Simulation summary

crystal, space group, system, theory, result
Zr8Tc, R-3, spin-orbit: if heavy, DFT-r2SCAN, "logarithmic mean energy of the phonons that couple in r2SCAN, with any correction for spin-orbit coupling 5.6 meV; London penetration depth without defects in r2SCAN, with any correction for spin-orbit coupling 102 nm; coherence length without defects 9 nm; spread of the superconducting gap over the Fermi surface in r2SCAN, with any correction for spin-orbit coupling 21 %; product of λ and the phonons' mean square energy in r2SCAN, with any correction for spin-orbit coupling 208 meV²"
Cs2Ag, P21/m, spin-orbit: if heavy, DFT-r2SCAN, "logarithmic mean energy of the phonons that couple in r2SCAN, with any correction for spin-orbit coupling 3.5 meV; product of λ and the phonons' mean square energy 3 meV²"